Relaxed structures from a DFT study of P on Se's site next to Ta on W's site in WSe2 (P63/mmc); 2H polytype, at the measured lattice

They can include metastable forms, forms that only their symmetry keeps from distorting, and reference structures, such as a clean host or a free molecule. Many lattices were held, and may come from another functional. Learned potentials proposed many of the starting structures, and made any amorphous part.

A supercell with the defect (1 P, 47 Se, 1 Ta and 23 W atoms), relaxed in r2SCAN:
72
Lattice="-9.846 5.6846 0 -9.846 -5.6846 0 3.282 0 12.96" pbc="T T T"
Se -8.196 -4.737 1.565
Se -13.12 -1.895 1.563
Se -9.837 -1.896 1.563
Se -6.555 -1.897 1.562
Se -3.273 -1.901 1.558
Se -8.196 0.948 1.563
Se -4.913 0.944 1.564
Se -1.632 0.945 1.564
Se -14.751 0.951 1.557
Se -11.487 0.951 1.556
Se -9.837 3.79 1.564
Se -6.556 3.788 1.565
W -9.836 -3.79 3.229
W -6.551 -3.791 3.226
W -14.758 -0.946 3.227
W -11.477 -0.945 3.224
W -8.193 -0.949 3.226
W -4.91 -0.95 3.226
W -1.632 -0.95 3.227
W -13.117 1.895 3.23
W -9.839 1.893 3.225
W -6.552 1.893 3.228
W -3.271 1.894 3.227
W -8.194 4.737 3.23
Se -8.195 -4.738 4.896
Se -13.119 -1.896 4.893
Se -9.839 -1.895 4.894
Se -6.555 -1.898 4.895
Se -3.274 -1.896 4.897
Se -14.76 0.947 4.896
Se -11.479 0.944 4.896
Se -8.197 0.945 4.893
Se -4.914 0.946 4.896
Se -1.632 0.944 4.897
Se -9.838 3.788 4.896
Se -6.554 3.787 4.896
Se -9.851 1.86 8.03
Se -9.848 -3.809 8.074
Se -6.556 -3.785 8.076
Se -11.483 -0.975 8.07
Se -8.216 -0.969 8.077
Se -14.754 -0.937 8.073
Se -4.948 -0.932 8.078
Se -1.687 -0.935 8.074
Se -13.124 1.91 8.091
Se -6.576 1.907 8.089
Se -3.296 1.9 8.08
Se -8.165 4.755 8.069
W -8.193 -4.724 9.744
W -13.131 -1.891 9.74
W -9.852 -1.926 9.742
W -6.572 -1.903 9.744
W -11.466 0.917 9.743
W -14.761 0.953 9.741
W -4.942 0.962 9.748
W -1.66 0.953 9.745
W -6.537 3.8 9.748
W -3.331 -1.873 9.753
W -8.242 0.932 9.752
Ta -9.844 3.788 9.755
P -9.857 1.857 11.22
Se -9.844 -3.808 11.408
Se -6.55 -3.786 11.41
Se -11.481 -0.966 11.407
Se -8.214 -0.967 11.405
Se -14.745 -0.935 11.412
Se -4.955 -0.929 11.414
Se -1.68 -0.934 11.411
Se -13.108 1.904 11.396
Se -6.586 1.908 11.404
Se -3.291 1.906 11.406
Se -8.167 4.755 11.414

A supercell with the defect (1 P, 47 Se, 1 Ta and 23 W atoms), relaxed in HSE06:
72
Lattice="-9.846 5.6846 0 -9.846 -5.6846 0 3.282 0 12.96" pbc="T T T"
Se -8.193 -4.736 1.575
Se -13.117 -1.895 1.573
Se -9.834 -1.894 1.573
Se -6.552 -1.896 1.572
Se -3.269 -1.9 1.568
Se -8.193 0.948 1.573
Se -4.91 0.946 1.573
Se -1.629 0.946 1.575
Se -14.748 0.951 1.568
Se -11.484 0.952 1.566
Se -9.834 3.791 1.574
Se -6.553 3.789 1.576
W -9.833 -3.789 3.227
W -6.548 -3.79 3.224
W -14.755 -0.945 3.225
W -11.474 -0.945 3.222
W -8.191 -0.948 3.224
W -4.908 -0.949 3.224
W -1.629 -0.949 3.226
W -13.114 1.896 3.228
W -9.836 1.894 3.223
W -6.55 1.894 3.226
W -3.268 1.894 3.225
W -8.192 4.737 3.227
Se -8.191 -4.737 4.881
Se -13.115 -1.895 4.878
Se -9.835 -1.894 4.879
Se -6.552 -1.897 4.879
Se -3.271 -1.895 4.882
Se -14.757 0.947 4.881
Se -11.475 0.945 4.88
Se -8.194 0.947 4.878
Se -4.911 0.946 4.881
Se -1.629 0.945 4.882
Se -9.835 3.788 4.881
Se -6.551 3.788 4.882
Se -9.853 1.856 8.045
Se -9.851 -3.811 8.088
Se -6.558 -3.786 8.09
Se -11.486 -0.979 8.082
Se -8.221 -0.972 8.092
Se -14.755 -0.938 8.087
Se -4.954 -0.932 8.092
Se -1.693 -0.935 8.09
Se -13.127 1.911 8.109
Se -6.579 1.907 8.103
Se -3.299 1.898 8.094
Se -8.163 4.758 8.082
W -8.195 -4.722 9.747
W -13.134 -1.893 9.741
W -9.856 -1.929 9.743
W -6.575 -1.905 9.746
W -11.469 0.909 9.745
W -14.764 0.952 9.744
W -4.945 0.962 9.75
W -1.662 0.953 9.747
W -3.339 -1.871 9.758
W -8.244 0.929 9.754
Ta -9.842 3.795 9.758
W -6.537 3.797 9.751
P -9.862 1.854 11.203
Se -9.848 -3.81 11.4
Se -6.552 -3.786 11.401
Se -11.487 -0.974 11.397
Se -8.219 -0.972 11.395
Se -14.747 -0.936 11.403
Se -4.964 -0.928 11.406
Se -1.688 -0.932 11.401
Se -13.111 1.905 11.385
Se -6.588 1.908 11.395
Se -3.295 1.905 11.395
Se -8.162 4.758 11.406

A supercell with the defect (1 P, 47 Se, 1 Ta and 23 W atoms), relaxed in PBEsol:
72
Lattice="-9.846 5.6846 0 -9.846 -5.6846 0 3.282 0 12.96" pbc="T T T"
Se -8.195 -4.734 1.549
Se -13.12 -1.892 1.546
Se -9.837 -1.894 1.545
Se -6.552 -1.895 1.546
Se -3.27 -1.902 1.541
Se -4.913 0.945 1.546
Se -1.63 0.946 1.549
Se -14.749 0.953 1.542
Se -11.488 0.954 1.541
Se -8.196 0.951 1.546
Se -9.836 3.792 1.547
Se -6.554 3.79 1.55
W -9.834 -3.787 3.216
W -6.549 -3.789 3.214
W -14.757 -0.944 3.215
W -11.475 -0.943 3.211
W -8.192 -0.946 3.212
W -4.907 -0.948 3.213
W -1.631 -0.949 3.215
W -13.116 1.897 3.219
W -9.837 1.896 3.212
W -6.551 1.895 3.215
W -3.269 1.896 3.213
W -8.193 4.739 3.217
Se -8.193 -4.736 4.888
Se -13.116 -1.895 4.884
Se -9.837 -1.893 4.885
Se -6.554 -1.896 4.884
Se -3.272 -1.894 4.89
Se -14.759 0.948 4.889
Se -11.476 0.945 4.888
Se -8.196 0.947 4.884
Se -4.912 0.947 4.886
Se -1.631 0.946 4.887
Se -9.836 3.789 4.888
Se -6.553 3.789 4.888
Se -9.851 1.858 8.043
Se -9.85 -3.81 8.085
Se -6.559 -3.786 8.085
Se -11.484 -0.975 8.079
Se -8.219 -0.97 8.086
Se -14.757 -0.94 8.081
Se -4.948 -0.936 8.087
Se -1.689 -0.936 8.081
Se -13.126 1.908 8.097
Se -6.577 1.903 8.097
Se -3.297 1.898 8.087
Se -8.167 4.755 8.076
W -8.193 -4.727 9.758
W -13.132 -1.894 9.751
W -9.854 -1.927 9.756
W -6.575 -1.903 9.757
W -3.329 -1.877 9.766
W -11.473 0.917 9.755
W -8.237 0.926 9.767
W -14.763 0.952 9.752
W -4.941 0.96 9.76
W -1.664 0.951 9.758
Ta -9.847 3.788 9.768
W -6.541 3.798 9.76
P -9.859 1.856 11.236
Se -9.846 -3.811 11.424
Se -6.551 -3.787 11.426
Se -11.483 -0.967 11.422
Se -8.216 -0.969 11.424
Se -14.747 -0.937 11.426
Se -4.955 -0.931 11.429
Se -1.682 -0.936 11.428
Se -13.111 1.901 11.412
Se -6.584 1.906 11.419
Se -3.292 1.906 11.423
Se -8.168 4.753 11.431

A supercell with the defect (1 P, 47 Se, 1 Ta and 23 W atoms), relaxed in RPBE:
72
Lattice="-9.846 5.6846 0 -9.846 -5.6846 0 3.282 0 12.96" pbc="T T T"
Se -8.197 -4.736 1.54
Se -13.121 -1.895 1.537
Se -9.839 -1.895 1.537
Se -6.554 -1.897 1.536
Se -3.272 -1.903 1.529
Se -8.197 0.949 1.537
Se -4.915 0.944 1.537
Se -1.632 0.944 1.54
Se -14.752 0.951 1.53
Se -11.491 0.953 1.528
Se -9.838 3.791 1.538
Se -6.556 3.788 1.541
W -9.835 -3.789 3.228
W -6.551 -3.791 3.224
W -1.634 -0.951 3.226
W -14.758 -0.945 3.225
W -11.478 -0.944 3.221
W -8.194 -0.948 3.223
W -4.909 -0.95 3.223
W -13.118 1.896 3.228
W -9.84 1.894 3.222
W -6.553 1.893 3.227
W -3.271 1.894 3.225
W -8.195 4.737 3.228
Se -8.196 -4.738 4.919
Se -13.119 -1.897 4.915
Se -9.84 -1.894 4.916
Se -6.556 -1.897 4.915
Se -3.276 -1.896 4.921
Se -14.761 0.947 4.919
Se -11.48 0.944 4.917
Se -8.199 0.945 4.915
Se -4.915 0.944 4.917
Se -1.633 0.944 4.918
Se -9.839 3.787 4.918
Se -6.555 3.787 4.918
Se -11.482 -0.974 8.047
Se -14.756 -0.939 8.049
Se -9.849 1.862 8.012
Se -8.166 4.758 8.044
Se -9.847 -3.809 8.053
Se -6.557 -3.786 8.055
Se -8.215 -0.968 8.054
Se -4.945 -0.933 8.057
Se -1.686 -0.935 8.051
Se -13.124 1.909 8.069
Se -6.574 1.904 8.066
Se -3.292 1.9 8.057
W -8.193 -4.724 9.748
W -13.131 -1.891 9.741
W -9.852 -1.925 9.744
W -6.572 -1.903 9.747
W -11.466 0.915 9.745
W -14.761 0.952 9.743
W -4.938 0.962 9.749
W -1.659 0.953 9.748
W -6.54 3.797 9.749
W -3.329 -1.875 9.757
W -8.239 0.931 9.754
Ta -9.841 3.794 9.758
P -9.857 1.858 11.244
Se -9.844 -3.808 11.436
Se -6.549 -3.786 11.436
Se -11.481 -0.966 11.432
Se -8.215 -0.966 11.432
Se -14.746 -0.937 11.437
Se -4.954 -0.928 11.44
Se -1.678 -0.935 11.439
Se -13.106 1.903 11.422
Se -6.583 1.907 11.429
Se -3.29 1.907 11.433
Se -8.167 4.753 11.443
